WTaS<sub>2</sub>Se<sub>2</sub> in P3m1, P<sub>Se</sub> defect (site 1 of 4), 1/12 substitution; PBE+D3(BJ); substitution energy: 1.32 eV
MoWGeSi<sub>3</sub> in Amm2, (010) surface plane, 9.1 Å slab; DFT-LDA; density of states within about 0.2 eV of the Fermi level: 0.529 states/eV per atom
rutile hafnium dioxide, F<sub>O</sub> defect, 12.5% F substitution; DFT (PBE) (remark: doubtful: the moment doesn't fit the electron count, so bands are partly filled on this k-mesh); net spin moment of the cell: 0.695 μB; largest spin moment on one atom: 0.225 μB
Hf<sub>2</sub>SSe<sub>2</sub>Te, Nb<sub>Hf</sub> defect (next to 2 S, 2 Se and 2 Te) in a sheet, 8.33% Nb substitution; r2SCAN meta-GGA; work function: 4.95 eV
NiRuSi<sub>2</sub> in P4/mmm, (110) surface plane, 4.1 Å slab; DFT (PBEsol); density of states within about 0.2 eV of the Fermi level: 0.426 states/eV per atom
wurtzite GaP in P63mc, neutral Ga vacancy, 36-atom cell; DFT (PBEsol) (remark: doubtful); net spin moment of the cell: 0.267 μB; largest spin moment on one atom: 0.048 μB
ordered Ga<sub>0.5</sub>Al<sub>1.5</sub>O<sub>3</sub> in R-3, (11-20) surface plane, 9.7 Å slab; DFT (PBEsol); ionization energy: 7.43 eV
NaAlGe in P4/nmm, (100) surface, 10.5 Å film; DFT (PBE); density of states within about 0.2 eV of the Fermi level: 0.183 states/eV per atom
HfZrN2 in Pmma, Pb substituting for Hf, 25% Pb; r2SCAN meta-GGA; density of states within about 0.4 eV of the Fermi level: 0.287 states/eV per atom
CdSb (cadmium monoantimonide) in Pbca, Al<sub>Cd</sub> defect, 12.5% Al substitution; r2SCAN meta-GGA; lattice constant a: 6.477 Å; lattice constant b: 8.325 Å; lattice constant c: 8.666 Å; mean distance from the doped site to its 5 nearest neighbours: 2.863 Å; change in volume per atom: -0.709 %
Fe<sub>2</sub>As (diiron arsenide) in P4/nmm, (001) surface plane, 17.3 Å slab; r2SCAN meta-GGA; magnetic moment: 1.65 μB per atom
tetragonal molybdenum digermanide, neutral C<sub>i</sub> defect, cell size N<sub>atoms</sub> = 27; AM05; density of states within about 0.4 eV of the Fermi level: 0.272 states/eV per atom
W<sub>2</sub>Nb<sub>2</sub>S<sub>6</sub>TeSe in Pm; PET-OMat-S (machine-learned potential) (remark: doubtful: it includes the strain energy of another functional's geometry); energy of mixing from NbWS3Te and NbWS3Se in the Pmm2 structure: -0.026 meV/atom
TaVGeSi<sub>3</sub> in P4mm; DFT (PBEsol); density of states within about 0.4 eV of the Fermi level: 0.357 states/eV per atom
Al<sub>2</sub>GaYO<sub>6</sub> in R3; DFT (PBE); formation energy: -2.77 eV per atom
geikielite (magnesium metatitanate) in R-3; DFT (PBEsol); static dielectric constant: 18.7; vs lab value: static permittivity = 17
YScInN3 in C2/m, (100) surface, 4.9 Å film; r2SCAN meta-GGA (remark: doubtful: it includes the strain energy of another functional's geometry); surface energy: 2.76 J/m²
Ga<sub>6</sub>TeSe<sub>2</sub>S<sub>3</sub>, freestanding sheet; r2SCAN meta-GGA (remark: doubtful); electron affinity: 3.93 eV
InAlO3 in R3m; PBE+D3 (remark: doubtful: it includes the strain energy of another functional's geometry); formation energy: -2.28 eV per atom
PtCuSn2 in P-3m1; DFT-LDA (remark: without LO-TO splitting); highest zone-center phonon: 228 cm⁻¹
TiIrSi in Pnma, (010) surface, 7.7 Å film; DFT (PBEsol); density of states within about 0.2 eV of the Fermi level: 0.778 states/eV per atom
ZrHfN<sub>2</sub>Cl<sub>2</sub>, freestanding sheet; HSE06@PBE; ionization energy: 7.33 eV
Al<sub>4</sub>Cd<sub>2</sub>S<sub>7</sub>O in R3m; DFT (PBEsol); volume: 17.9 Å³ per atom
Na<sub>4</sub>K<sub>4</sub>AsPCl<sub>2</sub> in Pm; DFT (PBEsol); bulk modulus: 15 GPa
Ti<sub>8</sub>CN<sub>3</sub> in Cmmm, (100) surface plane, 3.5 Å slab; DFT (PBEsol); surface energy: 2.57 J/m²
L10 MnGa in P4/mmm, (110) surface, 15.3 Å film; DFT (PBEsol) (remark: doubtful: it includes the strain energy of another functional's geometry); surface energy: 1.79 J/m²
SnCs<sub>2</sub>Br<sub>2</sub>I<sub>4</sub> in Imm2, (110) surface plane, 6.9 Å slab; DFT (PBE); electron affinity: 4.89 eV
RuMn<sub>2</sub>Ge in Ama2; RPBE (remark: doubtful); density of states within about 0.2 eV of the Fermi level: 0.501 states/eV per atom; spin polarisation near the Fermi level: 84.28 %; largest spin moment on one atom: 2.922 μB
Co<sub>4</sub>NbTi in F-43m; DFT (PBE); density of states within about 0.4 eV of the Fermi level: 1.522 states/eV per atom; spin polarisation near the Fermi level: -12.36 %; largest spin moment on one atom: 0.467 μB
ordered Ga<sub>0.5</sub>In<sub>1.5</sub>O<sub>3</sub> in Cm; DFT (PBE); mean distance from In to its 4 nearest neighbours: 2.126 Å
WTaS<sub>3</sub>Se in P3m1, Sb<sub>S</sub> defect (site 3 of 6), 16.7% Sb substitution; rSCAN; density of states within about 0.4 eV of the Fermi level: 0.285 states/eV per atom
Fe2Co2PtNi in P4/mmm, (110) surface, 6.1 Å film; DFT (PBE); magnetic moment: 1.80 μB per atom